Calculated properties

YGa (space group Cmcm), (001) surface, ending in YGa over YGa | r2SCAN | work function: 3.3 eV